| Crystal | Case | Method | Remark | Shortest Ni-Cu distance [Å] | Bader charge of the Ni solute [e] | Expansion normal to the boundary, relative to the clean one [Å] |
|---|---|---|---|---|---|---|
| Ni at the Σ11 (113) symmetric tilt boundary about [1-10] in fcc Cu | substituting for Cu, 1.18 solute atoms per nm² | DFT (r2SCAN) | the solute's site lies off the boundary plane | 2.49 | -0.08 | -0.01 |